## Ir-Rh-Ni-Al compound IrRh2NiAl4 in R-3m
r2SCAN-L results
density of states within about 0.4 eV of the Fermi level: 0.479 states/eV per atom

## Ba2RuFeO6 (barium ruthenium iron oxide) in Fm-3m
hybrid DFT (HSE06) results
remark: not the ground state
density of states within about 0.4 eV of the Fermi level: 0.003 states/eV per atom
largest spin moment on one atom: 4.130 μB

## CuAu2Te4 (copper gold telluride) in C2/m, selenium substitutional on tellurium (7-fold site), sublattice concentration 1/16
optB88-vdW results
remark: doubtful: it includes the strain energy of another functional's geometry
substitution energy: 0.01 eV

## Rh2InP in Pmmn, (100) surface, 3.5 Å film
DFT (PBEsol) results
surface energy: 1.33 J/m²

## Cu2CdSnBi2 in P-4m2
MS-PBEl results
remark: doubtful
density of states within about 0.4 eV of the Fermi level: 0.341 states/eV per atom
energy of mixing from CuSnBi and CuCdBi in the F-43m structure: 7.560 meV/atom

## ScNbSi (scandium niobium silicide) in P4/nmm
DFT (LDA) results
density of states within about 0.4 eV of the Fermi level: 0.796 states/eV per atom

## GdO2 (gadolinium oxide) in C2/m, (010) surface, t_film = 5.8 Å
HISS results
ionization potential: 5.31 eV

## NaBC in P-6m2
DFT (PBEsol) results
elastic constant C33: 220.5 GPa
elastic constant C44: 47.55 GPa
Poisson's ratio (Hill average): 0.186
longitudinal speed of sound in a polycrystal: 10.35 km/s
transverse speed of sound in a polycrystal: 6.423 km/s
elastic Debye temperature: 997.3 K

## Pt-Cu-Al compound Pt2CuAl in P4/mmm, nickel substitutional on aluminum, sublattice concentration 1/8
DFT (PBEsol) results
density of states within about 0.4 eV of the Fermi level: 0.396 states/eV per atom

## Pb2SnSe2Te in P-3m1, chlorine substitutional on tellurium, sublattice concentration 1/4
rev-vdW-DF2 results
remark: doubtful: it includes the strain energy of another functional's geometry
substitution energy: -0.81 eV

## Mn3Co4Ga in I4/mmm, (100) surface, 7.9 Å film
DFT (PBEsol) results
work function: 4.81 eV

## ZrV2SnSe8 (zirconium vanadium tin selenide) in C2
rVV10 results
volume: 24.0 Å³ per atom

## Sr-Ca-Ir compound SrCa2Ir in Cmcm
PET-MAD-S 1.6 (machine-learned potential) results
lowest optical phonon at the zone centre (negative if imaginary): 51.93 cm⁻¹

## ordered Sn0.5Ge0.5Te in Cm
optPBE-vdW results
remark: doubtful: it includes the strain energy of another functional's geometry
formation energy: -0.17 eV per atom

## Sc6Ru5Ag in Immm, (001) surface, 20.2 Å film
DFT (r2SCAN) results
surface energy: 2.15 J/m²

## SrMn2F6 in P-31m, (10-11) surface, 3.5 Å film
DFT (r2SCAN) results
ionization potential: 5.00 eV

## GeSiC in I-4m2, gallium substitutional on silicon, sublattice concentration 1/10
r2SCAN+SOC results
density of states within about 0.4 eV of the Fermi level: 0.102 states/eV per atom

## K2CuNbSe4 in Fddd, (100) surface, 5.7 Å film
PET-MAD-S 1.6 (machine-learned potential) results
surface energy: 0.90 J/m²

## Fe-Co compound Fe6Co in R-3m
DFT (PBEsol) results
lowest optical phonon at the zone centre (negative if imaginary): 190.8 cm⁻¹

## CsAuI4O12 in C2, nitrogen substitutional on oxygen (site 3 of 6), doped with 2.78% nitrogen
DFT (PBEsol) results
net spin moment of the cell: 1 μB
largest spin moment on one atom: 0.618 μB

## Sc3Pd12In in P4/mmm, Zn substituting for Pd (site 4 of 5), 4.17% Zn
DFT (PBEsol) results
density of states within about 0.4 eV of the Fermi level: 0.555 states/eV per atom

## Zn3Se2Te in I-4m2
DFT (PBEsol) results
remark: without LO-TO splitting
highest zone-center phonon frequency: 218 cm⁻¹

## BeCdGe2As4 in I-4, neutral lithium interstitial defect, 32-atom simulation cell, with respect to the elemental phases
DFT (r2SCAN) results
formation energy: -0.02 eV

## ordered In0.4Ga0.6P0.4Sb0.6 in Cm
hybrid DFT (HSE06) results
shortest distance between two atoms: 2.380 Å

## Pt8Ag in P-31m
r2SCAN+SOC results
volume: 15.4 Å³ per atom

## Sr-Ir-Rh compound Sr6IrRh in Amm2, neutral vacant strontium site (site 2 of 4), 24-atom simulation cell, with respect to the elemental phases
rev-vdW-DF2 results
remark: doubtful: it includes the strain energy of another functional's geometry
formation energy: 2.09 eV

## Cu-In-Ga compound CuInGa3 in P21/m, (010) surface, t_film = 5.8 Å
DFT (LDA) results
density of states within about 0.2 eV of the Fermi level: 0.398 states/eV per atom

## Ga2Sc3AlN4P2 in Cm
DFT (PBEsol) results
volume: 15.5 Å³ per atom

## MoRu3Al2 in P4/mmm, Zn substituting for Al, 1 in 8
AM05 results
remark: doubtful: it includes the strain energy of another functional's geometry
substitution energy: 1.57 eV

## Ni6In2N in Fm-3m, (111) surface, 13.0 Å film
hybrid DFT (HSE06) results
calculated band gap: 0.00 eV

## Zr6PtSb2 (zirconium platinum antimonide) in P31m, indium substitutional on antimony, sublattice concentration 1/12
HSE12 results
density of states within about 0.4 eV of the Fermi level: 0.464 states/eV per atom

## SrSn2Se3 (strontium tin selenide) in P-3m1, (10-10) surface, t_film = 7.4 Å
hybrid DFT (HSE06) results
calculated band gap: 0.90 eV